Calculated properties

Within r²SCAN, P-for-Si substitution at the (211) twin boundary in C11b WSi₂ (Si substitutional site, 2.5 Å off the boundary plane, 1 solute/0.85 nm²) (remark: not checked against measurements) is found to have a segregation energy relative to a substitutional site in bulk WSi₂ (negative = favorable segregation) of -0.14 eV.
Within G0W0@ωB97X-D3(BJ)//ωB97X-D3(BJ), gaseous Se(OH)2 (name: dihydroxoselenium) is found to have an electron binding energy of occupied level 7, numbered downward from the highest with degenerate levels taken together of 18.0 eV.
Within DD-r2SCAN, Si on C's site next to interstitial F in 4H-SiC (P63mc) (in its lowest form at each charge) (remark: not checked against measurements) is found to have a relaxation volume at charge -1, Fermi level at the top of the valence band of 23.9 Å³, an Ω_rel for q = -1 with E_F at the conduction-band minimum of 23.5 Å³, a sensitivity of the defect formation energy to biaxial tensile strain in the (001) plane, charge state -1, electron chemical potential at the VBM of -583 meV/%, a lowest slope of formation energy vs. tensile strain among defect orientations, uniaxial stress along [100], charge -1, Fermi level at the valence band maximum of -240 meV/% and an upper limit over orientations of the formation energy vs. tensile strain slope, uniaxial stress along [100], charge -1, Fermi energy at the valence band edge of -217 meV/%.
Within r2SCAN-D4//ωB97X-D3(BJ), the gas-phase ion-pair formation e⁻ + SiF3(iPr-amd) → SiF3⁻ + iPr-amd⁺ (rearranged) + e⁻ (iPr-amd: N,N'-diisopropylacetamidinato) (remark: not checked against measurements) is found to have a thermodynamic energy threshold E_thr at 0 K of 8.00 eV.
the reaction Rh(C2H4)2(acac)(g) + 16 H2O(g) → Rh(s) + 9 CO2(g) + 47/2 H2(g) (acac: acetylacetonate) was studied in r2SCAN+rVV10//rev-vdW-DF2 (remark: this method missed its lab check, putting depositions too far uphill), where its E_elec(products) − E_elec(reactants) equals 9.78 eV, its reaction Gibbs energy at 200 °C with all gaseous species at partial pressures of 1 bar equals -2.45 eV, its reaction Gibbs energy at 300 °C with all gaseous species at partial pressures of 1 bar equals -4.13 eV and its reaction Gibbs energy at 400 °C with all gaseous species at partial pressures of 1 bar equals -5.86 eV.
Within collision-limit rate theory on PBE0-D3(BJ)//ωB97X-D3(BJ), the protolytic elimination of HI from Hf(NH₂)₃I + NH₃ to form Hf(NH₂)₄ in the gas phase (remark: the same calculation in ωB97M-V missed its lab check on rates; no saddle was found, and the real rate may be far lower) is found to have a log10 k_∞ at 100 °C (upper limit, k_∞ in cm³ molecule⁻¹ s⁻¹) of -23.8, a log10 k_∞ at 200 °C (upper limit, k_∞ in cm³ molecule⁻¹ s⁻¹) of -20.6, a log10 k_∞ at 300 °C (upper limit, k_∞ in cm³ molecule⁻¹ s⁻¹) of -18.5 and a log10 k_∞ at 400 °C (upper limit, k_∞ in cm³ molecule⁻¹ s⁻¹) of -17.0.
Within r2SCAN on r2SCAN+rVV10 geometries, an N atom (in C3H9AlN; bonded to 3 C and Al) of reacted AlH3(NMe3) (split into C3H11AlN (on Ir and O) and H (on Ir)) on Ir(111) surface with a 1/4 ML (2×2) oxygen overlayer in fcc hollow sites (adsorbed at a surface density of 0.98 × 10¹⁴ per cm²) (remark: other products may be lower) is found to have a ground-state QTAIM charge of N of -1.30 e.
Within r²SCAN, a Ga atom (bonded to 4 O at 1.78 to 1.94 Å) in amorphous In-Ga oxide (In:Ga = 1:5) (defect-free, quenched sample 6) (remark: such values missed their lab check; a learned potential made the glass; the sign means little, as η is near 1) is found to have a nuclear quadrupole coupling constant C_Q of ⁷¹Ga of -17.2 MHz and an electric field gradient asymmetry parameter of 0.91.
A substitutional iridium impurity at the lead site in rock-salt PbSe (Fm3̄m, #225) (at the chemical-potential limit giving the lowest formation energy, Δμ(Ir) = 0 eV, Δμ(Pb) = -0.71 eV (elemental references)) was studied in r2SCAN+rVV10 with HSE06 band edges + a hydrogenic model with r2SCAN's band mass (remark: not checked against measurements), where its energy of formation for net charge 0 with the electron chemical potential at the VBM equals 2.29 eV.
the aqueous cleavage of the Ge-O bond of Ge(OGeH3)2(OH)-OGeH3 (a cluster model of GeO2) by H2O2 (keeping its O-O bond) (3 further explicit waters, etchant at 1 mol/L, associative path) was studied in ωB97M-V/SMD//B3LYP-D4 (remark: this method missed its lab check), where its largest free energy barrier at 25 °C measured from the reactants or any preceding minimum equals 70.0 kJ mol⁻¹, its log10 of the reaction rate per bond in 1/s from the Eyring equation at 25 °C with 1 M etchant equals 0.5 and its base-10 logarithm of the second-order rate constant per bond in L/(mol·s) from the Eyring equation at 25 °C and infinite dilution equals 0.5.
An ordered monolayer of the carboxylic acid C8H8O2 (R-COOH → RCOO* + ½ H2, R = benzyl) on bare Ag(111) (4.63 molecules per nm², 2 per cell) was studied in r2SCAN+rVV10 on rev-vdW-DF2 geometries (remark: this kind of calculation missed its lab check; such changes were mostly too negative), where its work function difference (coated minus uncoated) equals -0.12 eV.
an extra Nb atom in hydrogenated amorphous silicon carbonitride (SiCN:H) with 39% H (charge 0, mean over cells' lowest sites) was studied in HSE06 on r2SCAN geometries (remark: not checked against measurements; the glass is a bond-switching model), where its insertion energy relative to an isolated Nb atom equals -4.09 eV.
Within HSE06 ΔSCF on r2SCAN+rVV10 geometries, a Si atom (bonded to 3 Cl and Si, and to 2 O of the surface) of intact adsorbed Si2Cl6 on bare monoclinic HfO2(001) (coverage 0.95 per nm²) (remark: its lab check passed, but had no case like this; the surface is metastable, as it has a lower form; at best metastable, as a reacted form is lower) is found to have a binding energy E_b of the silicon 2p3/2 level with respect to the vacuum level of the surface without adsorbates (calibrated to one measured line) of 107.85 eV.
Within HSE06 on r2SCAN+rVV10 geometries, layered hexagonal (held flat) GaN with Be on 16.7% of the cation sites and Zr on 16.7% of the cation sites (stress-free, one quasi-random Ga32Be8Zr8N48 cell) (remark: not checked against measurements) is found to have an energy referenced to the wurtzite polymorph of 286.8 meV per formula unit.
Within HSE06 on r2SCAN+rVV10 geometries, monoclinic (P21/c) Hf0.5Zr0.5O2 with Ge on 3.12% of the cation sites and Ti on 3.12% of the cation sites (stress-free, one quasi-random Hf15Zr15GeTiO64 cell) (remark: not checked against measurements) is found to have a total energy relative to the ferroelectric orthorhombic phase (Pca21) of -64.7 meV per formula unit.
Within LAK on r2SCAN geometries, a Ga atom (bonded to 4 O; 3.94 Å from the defect) at interstitial H (charge +1; as a hydroxyl; nearest metals In at 2.6 Å, In at 2.6 Å, In at 2.6 Å, Ga at 2.7 Å and In at 2.8 Å) in a-In–Ga–Zn–O with cation ratio In:Ga:Zn = 3:1:1 (remark: such values missed their lab check; a learned potential made the glass; includes a lasting rearrangement of the glass) is found to have a nuclear quadrupole coupling constant C_Q of ⁷¹Ga of -14.4 MHz.
Within r2SCAN+rVV10, a bilayer of HfSSe (Se-Hf-S from the bottom) on SnS2 in AbC CaB stacking (sites lettered from the bottom, anions in capitals, strained to a common lattice) (remark: not checked against measurements) is found to have a total energy relative to the AbC AbC-stacked bilayer of 77.03 meV per unit cell, a van der Waals gap (distance between facing atomic planes) of 3.748 angstrom and an out-of-plane potential difference (top minus bottom, in vacuum) of -31.8 mV.
a Pca2_1 Hf₀.₅Zr₀.₅O₂(111) ferroelectric capacitor with Rh(111) electrodes under short-circuit boundary conditions (6 cation planes thick, ordered alloy, fcc Rh strained to fit the film, abrupt single-domain model, polarization counted from cubic fluorite, with 1/2 O removed and 1/2 N added for each outermost cation at its top interface) was studied in LDA on r2SCAN+rVV10 geometries (remark: not checked against measurements; such voltages were far off in lab checks, mostly with the wrong sign), where its built-in bias from the top-minus-bottom electron barrier difference at zero electric displacement equals -0.25 V.
Within harmonic transition-state theory on RPBE//rev-vdW-DF2, loss of one Cl atom from adsorbed AlClI to the surface, forming AlI* and Cl*, on Al-terminated NiAl(100) is found to have a log10 of the forward rate coefficient in s⁻¹ at 200 °C of 10.3, a log10 of the forward rate coefficient in s⁻¹ at 300 °C of 10.7, a log10 of the forward rate coefficient in s⁻¹ at 400 °C of 10.9 and a lg(k_rev/s⁻¹) at 300 °C, site-normalised, unit coverages of 5.9.
the product complex of the gas-phase protolysis Ru(CH3)Cp(CO)2 + CH3OH → Ru(CH3O)(CH3)(CO)2 + CpH (spin-zero state) was studied in PW6B95-D3(BJ)//ωB97X-D3(BJ) (remark: not checked against measurements), where its 298 K enthalpy referenced to the isolated reactants equals 112.1 kJ mol⁻¹.
CoCp2 adsorbed on bare Pt(111) (molecularly adsorbed at 0.94 per nm²) was studied in rev-vdW-DF2 (remark: partly dissociated, with a bond stretched by over 18%), where its shortest adsorbate–surface Co–Pt distance equals 2.44 angstrom.
An F atom (bonded to Mo; F-Mo 1.86 Å) of intact adsorbed MoF6 on clean (010) surface of β-Ga₂O₃ (adsorbed at a surface density of 0.73 × 10¹⁴ per cm²) was studied in r2SCAN ΔSCF on r2SCAN+rVV10 geometries (remark: its lab check passed, but had no case like this; the surface is metastable, as it has a lower form; partly dissociated, with a bond stretched by over 18%; at best metastable, as a reacted form is lower; a bond of the surface opens; less sure, as electrons probably drifted into a level that the hole pulls down), where its binding energy E_b of the fluorine 1s level with respect to the vacuum level of the surface without adsorbates (calibrated to one measured line) equals 689.90 eV.
Within TASK on r2SCAN+rVV10 geometries, a shorted capacitor of polar (Pca21) HfO2 (001) between Mo(110) electrodes (8 cation planes thick, bcc Mo strained to fit the film, abrupt single-domain model, polarization counted from cubic fluorite, with 1 O removed for each outermost cation at its top interface, at the bottom electrode) (remark: the same calculation in r2SCAN+rVV10 missed its lab check; includes any change in the interface's bonding) is found to have a Δφ_Bn on switching P from pointing toward the electrode to pointing away from it of -0.74 eV.
C bound to the Ni vacancy in NiSi₂ (Fm3̄m, #225) was studied in RPBE on rescaled r2SCAN geometries (remark: not checked against measurements), where its log10 of the vacancy concentration per host atom required to trap 50% of the C at 100 °C equals -19.4, its log10 of the vacancy concentration per host atom required to trap 50% of the C at 400 °C equals -10.7 and its log10 of the vacancy concentration per host atom required to trap 50% of the C at 800 °C equals -6.8.
An O atom (bonded to 1 In, 1 Ga and 2 Zn; 3.70 Å from the defect) at an O vacancy (charge +2; the missing O was bonded to 1 Ga and 2 Zn; nearest metals Zn at 2.3 Å, Zn at 2.4 Å, Zn at 2.9 Å, Ga at 3.0 Å and Ga at 3.1 Å) in a-In–Ga–Zn–O with cation ratio In:Ga:Zn = 1:3:6 was studied in r²SCAN (remark: not checked against measurements; a learned potential made the glass; includes a lasting rearrangement of the glass; without the cell's charged background, about 0.2 eV higher per unit of positive charge; with the core hole its sign may differ), where its initial-state O 1s core-level binding energy shift relative to the O average in the defect-free film equals 0.54 eV and its O 1s binding energy shift in the initial-state approximation, relative to the same atom without the defect equals 0.39 eV.
An O atom (neighbours Ga at 1.90 Å (which has 4 O), Ga at 1.98 Å (5 O), In at 2.20 Å (5 O), In at 2.23 Å (5 O); 2.24 Å from the defect) at an O vacancy (charge +2; the missing O was bonded to 3 In; nearest metals In at 1.9 Å, In at 2.3 Å, In at 2.3 Å, Ga at 3.0 Å and Ga at 3.5 Å) in a-InGaZnO₄ cooled at a rate of 3 × 10¹² K/s was studied in r2SCAN with half a core hole (remark: such values missed their lab check; a learned potential made the glass), where its O K-edge absorption onset shift relative to the same atom without the defect equals -0.04 eV and its shift in the center of gravity of the O K-edge absorption relative to the same atom without the defect equals -0.45 eV.
Within r2SCAN+rVV10, the ligand transfer F* + GeCl4 → Cl* + GeFCl3, which hands Cl to a top La atom (originally bonded to 9 F) on LaF₃ (0001) (1.33 nm^2 surface supercell) (remark: not checked against measurements; other bonds change too) is found to have an adsorption energy before reaction (negative if bound) of -0.70 eV, an overall reaction energy, separated reactants to separated products of -0.08 eV, an energy of the adsorbed product state with respect to the separated reactants of -1.04 eV and an energy of the desorbed gaseous product relative to its adsorbed state of 0.96 eV.
Interstitial B in zinc-blende AlP (F-43m) (charge +1, no free-carrier scattering, 1e20 defects/cm³) was studied in r2SCAN + T-matrix and Boltzmann transport (remark: this method missed its lab check on dopants that give free carriers; the defect's scattering is probably a little low), where its lattice thermal conductivity κ_L at 300 K with the defect modeled as a massless force-constant perturbation equals 48.7 W/(m K).
Within DD-PBE0 on HSE06 geometries, the complex formed by a substitutional aluminum impurity at the hafnium site and a substitutional nitrogen impurity at the oxygen site in ordered Hf₀.₅Zr₀.₅O₂ (Pc, #7) (polar orthorhombic phase, Hf and Zr in alternate (001) planes, charge +3, spin 1/2, on the O site with 2 Hf and 1 Zr at a mean 2.11 Å, about C1 symmetry, nucleus: Zr with 7 O at 2.05 to 2.32 Å, 3.11 Å from the atom with the most spin) is found to have a quadrupole interaction constant eQV_zz/h for zirconium-91 of -24.3 MHz and a N↑ − N↓ in the atom's Voronoi cell of 0.011 electrons.
the gas-phase insertion SiCl4 + SiHCl → SiHCl2SiCl3 was studied in ωB97X-D3(BJ), where its distance in the product between the formerly bonded Si and Cl atoms equals 3.51 angstrom, its Mayer's bond order for the ruptured silicon-chlorine bond in the reaction product equals 0.03, its Si-Si distance (new bond in the product) equals 2.31 Å, its Si-Si Mayer bond order (new bond in the product) equals 0.90, its length of the newly formed Si–Cl bond in the product equals 2.04 angstrom and its Si-Cl Mayer BO (bond formed, product) equals 1.19.
Within PBEsol on HSE06 geometries, a substitutional silver impurity at the aluminum site in w-AlN (charge +1, spin 3/2, about C3v symmetry, nucleus: N with 3 Al at 1.88 to 1.90 Å and 1 Ag at 2.12 Å, 2.12 Å from the atom with the most spin, mean of 3 alike) is found to have an isotropic ¹⁴N hfcc of 4.05 MHz, a ¹⁴N dipolar HFCC A_dip (A∥ = A_iso + 2A_dip) of 5.72 MHz, a ¹⁴N nuclear quadrupole coupling constant of 3.46 MHz and a N↑ − N↓ in the atom's Voronoi cell of 0.445 electrons.
Within r2SCAN on HSE06 geometries, Os on Ti's site in rutile TiO2 (P42/mnm) (charge +3, spin 1/2, about D2h symmetry, nucleus: Ti with 6 O at 1.91 to 2.09 Å, 3.64 Å from the atom with the most spin, mean of 4 alike) is found to have a N↑ − N↓ in the atom's Voronoi cell of 0.007 electrons.